fluorinated α-Al2O3(1-102), with 8.2 terminal F and 8.2 bridging F per nm², recoil ejection of AlF from the surface, kick along the outward normal to the group AlF as a whole, which has 3 Al-O and 2 Al-F bonds to the surface and whose Al lies 1.57 Å below the highest atom, 1.22 nm² cell at 0 K, one trajectory after a recoil of 15.79 eV | r²SCAN molecular dynamics | force pulling the AlF back (at 6.67 fs): 3.40 eV/Å | force pulling the AlF back (at 13.58 fs): 4.48 eV/Å | force pulling the AlF back (at 21.04 fs): 4.34 eV/Å | force pulling the AlF back (at 28.03 fs): 3.81 eV/Å | force pulling the AlF back (at 37.32 fs): 3.43 eV/Å | force pulling the AlF back (at 47.78 fs): 1.84 eV/Å